{"compound": "SrNaP", "space_group": "Pnma", "method": "DFT-r2SCAN", "electronic permittivity by r2SCAN": 6.71}
{"compound": "Sn₉Cu₈NiMg₉", "space_group": "P31m", "method": "DFT-PBEsol", "formation energy [eV/atom]": -0.20}
{"compound": "thallium bismuth sulfide (TlBiS₂)", "space_group": "P6₃/mmc", "method": "r2SCAN+rVV10", "computed least direct gap [eV]": 0.78, "experimental value": "TlBiS2 (R-3m): band gap 0.4 eV"}
{"compound": "octalithium stannate (Li₈SnO₆)", "space_group": "Cm", "method": "DFT-HSE06", "formation energy [eV/atom]": -1.83}
{"compound": "Co₃HfB₂", "space_group": "P6/mmm", "method": "DFT-PBEsol", "formation energy [eV/atom]": -0.65}
{"compound": "CuCa₂LiSb₄", "space_group": "I4̄m2", "method": "r2SCAN+rVV10", "volume [Å³/atom]": 24.1}
{"compound": "Hg₇Br₄", "space_group": "P2/m", "method": "r2SCAN+D4", "density [g/cm³]": 8.10}
{"compound": "InYSb₂O₈", "space_group": "P3̄1m", "method": "DFT-HSE06", "computed band gap [eV]": 3.97}